First-principles data

PBEsol run on PdCuTe2Se2 (space group P2/m), 3 + 3 superlattice finished: density of states N(E) averaged over approximately EF ± 0.4 eV = 0.531 states/eV per atom
r2SCAN run on PdPt2NiSiGe (space group P3m1), 2 + 2 superlattice finished: density of states N(E) averaged over approximately EF ± 0.4 eV = 0.316 states/eV per atom
MVS run on MnP-type NiGe finished: density of states N(E) averaged over approximately EF ± 0.4 eV = 0.312 states/eV per atom
optB86b-vdW run on LaPtGe2 (space group Cmcm) finished: density of states N(E) averaged over approximately EF ± 0.4 eV = 0.397 states/eV per atom
WC run on UCo2Ni2Sn (space group Imm2), superlattice with a 1 + 1 repeat finished: density of states N(E) averaged over approximately EF ± 0.4 eV = 1.511 states/eV per atom
r2SCAN run on Sc4ZrTiO2 (space group P-3m1), 2 + 2 superlattice finished: density of states N(E) averaged over approximately EF ± 0.4 eV = 0.862 states/eV per atom
r2SCAN run on Ba2SnPbO6 (space group P4/mmm), superlattice with a 1 + 1 repeat finished: density of states N(E) averaged over approximately EF ± 0.4 eV = 0.226 states/eV per atom
PBEsol run on VAgAu (space group Cm), superlattice with a 1 + 1 repeat finished: density of states N(E) averaged over approximately EF ± 0.4 eV = 0.688 states/eV per atom